| formula | symmetry | system | theory | result |
|---|---|---|---|---|
| CdI2-type silicon disulfide | P-3m1 | Nb_Si defect, x_Nb = 4.17% | PBEsol+DMFT | maximum long-time d-shell magnetic moment in the paramagnetic phase 0.654 Bohr magnetons; largest instantaneous d-electron local moment 1.683 Bohr magnetons |
| Y3Sc2InN6 | Pmm2 | - | DFT-r2SCAN | bulk modulus 183 GPa |
| RuAl2 | Fddd | Ti substituting for Ru, 1 in 8 | DFT-r2SCAN | energy of substitution 2.8 eV |
| AgTl2AsSe4 | P1 | neutral H_i defect, 32-atom host supercell | DFT-HSE06 | calculated largest energy gap near the Fermi level 0.932 eV; calculated occupied-unoccupied gap 0.000 eV |